DFT results

## Y<sub>2</sub>MgPdO<sub>5</sub> in P2<sub>1</sub>, no. 4
r2SCAN results
ΔH<sub>f</sub>: -2.86 eV per atom

## Ca<sub>2</sub>Mg<sub>3</sub>CdNiS<sub>7</sub> in R3m, no. 160
r2SCAN results
calculated bandgap energy: 1.36 eV